DFT results

Q: What does G0W0@r2SCAN (with r2SCAN's spin-orbit coupling added) give for InO₃Sc in R-3, No. 148?
A: The calculated Eg^dir (G0W0+SOC) is 5.52 eV and the calculated ΔEg (direct minus fundamental, SOC-corrected G0W0) is 0.20 eV.

Q: What does G0W0@r2SCAN (with r2SCAN's spin-orbit coupling added) give for AlGeRe in P4/nmm, No. 129?
A: The calculated Eg^dir (G0W0+SOC) is 0.80 eV and the calculated ΔEg (direct minus fundamental, SOC-corrected G0W0) is 0.37 eV.

Q: What does G0W0@r2SCAN (with r2SCAN's spin-orbit coupling added) give for N₂SeZr₂ in P6₃/mmc, No. 194?
A: The calculated Eg^dir (G0W0+SOC) is 2.40 eV and the calculated ΔEg (direct minus fundamental, SOC-corrected G0W0) is 1.22 eV.

Q: What does G0W0@r2SCAN (with r2SCAN's spin-orbit coupling added) give for Ga₂S₄Sb in P4/nnc, No. 126?
A: The calculated Eg^dir (G0W0+SOC) is 3.22 eV and the calculated ΔEg (direct minus fundamental, SOC-corrected G0W0) is 0.08 eV.

Q: What does G0W0@r2SCAN (with r2SCAN's spin-orbit coupling added) give for ordered GaSe₀.₅S₀.₅ in P-6m2, No. 187?
A: The calculated Eg^dir (G0W0+SOC) is 2.43 eV and the calculated ΔEg (direct minus fundamental, SOC-corrected G0W0) is 0.00 eV.

Q: What does G0W0@r2SCAN (with r2SCAN's spin-orbit coupling added) give for KO₈P₂Ta in P2₁/c, No. 14?
A: The calculated Eg^dir (G0W0+SOC) is 7.57 eV and the calculated ΔEg (direct minus fundamental, SOC-corrected G0W0) is 0.05 eV.

Q: What does G0W0@r2SCAN (with r2SCAN's spin-orbit coupling added) give for α-tantalum oxide phosphate?
A: The calculated Eg^dir (G0W0+SOC) is 6.83 eV and the calculated ΔEg (direct minus fundamental, SOC-corrected G0W0) is 0.49 eV.

Q: What does G0W0@r2SCAN (with r2SCAN's spin-orbit coupling added) give for AgIn₃P₂Se₂ in P-4m2, No. 115?
A: The calculated Eg^dir (G0W0+SOC) is 0.84 eV and the calculated ΔEg (direct minus fundamental, SOC-corrected G0W0) is 0.00 eV.

Task: estimate the G0W0@r2SCAN (with r2SCAN's spin-orbit coupling added) result for LiBeAs in P4/nmm.
Answer: calculated Eg^dir (G0W0+SOC) 2.25 eV and calculated ΔEg (direct minus fundamental, SOC-corrected G0W0) 0.26 eV

Q: What does G0W0@r2SCAN (with r2SCAN's spin-orbit coupling added) give for CdInPS in R3m, No. 160?
A: The calculated Eg^dir (G0W0+SOC) is 1.61 eV and the calculated ΔEg (direct minus fundamental, SOC-corrected G0W0) is 0.00 eV.

Q: What does G0W0@r2SCAN (with r2SCAN's spin-orbit coupling added) give for BeTe₄Zn₃ in I-42m, No. 121?
A: The calculated Eg^dir (G0W0+SOC) is 2.83 eV and the calculated ΔEg (direct minus fundamental, SOC-corrected G0W0) is 0.00 eV.

Task: estimate the G0W0@r2SCAN (with r2SCAN's spin-orbit coupling added) result for MgNaSb in P4/nmm, No. 129.
Answer: calculated Eg^dir (G0W0+SOC) 1.98 eV and calculated ΔEg (direct minus fundamental, SOC-corrected G0W0) 0.13 eV

Q: What does G0W0@r2SCAN (with r2SCAN's spin-orbit coupling added) give for Nb₂O₁₁Sb₄ in P-1, No. 2?
A: The calculated Eg^dir (G0W0+SOC) is 4.07 eV and the calculated ΔEg (direct minus fundamental, SOC-corrected G0W0) is 0.00 eV.

Q: What does G0W0@r2SCAN (with r2SCAN's spin-orbit coupling added) give for ordered CdTe₀.₈Se₀.₂ in P3m1, No. 156?
A: The calculated Eg^dir (G0W0+SOC) is 1.10 eV and the calculated ΔEg (direct minus fundamental, SOC-corrected G0W0) is 0.00 eV.

Q: What does G0W0@r2SCAN (with r2SCAN's spin-orbit coupling added) give for LaTe₂Tl in R-3m, No. 166?
A: The calculated Eg^dir (G0W0+SOC) is 2.14 eV and the calculated ΔEg (direct minus fundamental, SOC-corrected G0W0) is 0.71 eV.

Q: What does G0W0@r2SCAN (with r2SCAN's spin-orbit coupling added) give for AgGaTe₃Zn in C222₁, No. 20?
A: The calculated Eg^dir (G0W0+SOC) is 1.35 eV and the calculated ΔEg (direct minus fundamental, SOC-corrected G0W0) is 0.00 eV.

Task: estimate the G0W0@r2SCAN (with r2SCAN's spin-orbit coupling added) result for langasite-type Al₃O₁₄Si₂Sr₃Ta.
Answer: calculated Eg^dir (G0W0+SOC) 7.54 eV and calculated ΔEg (direct minus fundamental, SOC-corrected G0W0) 0.05 eV

Task: estimate the G0W0@r2SCAN (with r2SCAN's spin-orbit coupling added) result for O₈Sr₂Ti₃ in Cmmm, No. 65.
Answer: calculated Eg^dir (G0W0+SOC) 3.50 eV and calculated ΔEg (direct minus fundamental, SOC-corrected G0W0) 0.30 eV

Q: What does G0W0@r2SCAN (with r2SCAN's spin-orbit coupling added) give for AlF₃H₂Rb₂ in Cmmm, No. 65?
A: The calculated Eg^dir (G0W0+SOC) is 8.06 eV and the calculated ΔEg (direct minus fundamental, SOC-corrected G0W0) is 0.00 eV.

Q: What does G0W0@r2SCAN (with r2SCAN's spin-orbit coupling added) give for bismuth tellurium iodide (BiTeI) in P3m1, No. 156?
A: The calculated Eg^dir (G0W0+SOC) is 0.74 eV and the calculated ΔEg (direct minus fundamental, SOC-corrected G0W0) is 0.02 eV.

Task: estimate the G0W0@r2SCAN result for carbon (C) in Immm, No. 71.
Answer: calculated Eg^dir (G0W0+SOC) 1.97 eV and calculated ΔEg (direct minus fundamental, SOC-corrected G0W0) 0.20 eV

Task: estimate the G0W0@r2SCAN (with r2SCAN's spin-orbit coupling added) result for cubic zirconium(IV) oxide in Fm-3m, No. 225.
Answer: calculated Eg^dir (G0W0+SOC) 5.63 eV and calculated ΔEg (direct minus fundamental, SOC-corrected G0W0) 0.34 eV

Task: estimate the G0W0@r2SCAN (with r2SCAN's spin-orbit coupling added) result for ordered Sn₀.₅Ge₀.₂₅Si₀.₂₅ in I-42d, No. 122.
Answer: calculated Eg^dir (G0W0+SOC) 0.39 eV and calculated ΔEg (direct minus fundamental, SOC-corrected G0W0) 0.00 eV

Q: What does G0W0@r2SCAN (with r2SCAN's spin-orbit coupling added) give for HfMo2O8 in P-3m1?
A: The calculated Eg^dir (G0W0+SOC) is 5.59 eV and the calculated ΔEg (direct minus fundamental, SOC-corrected G0W0) is 0.06 eV.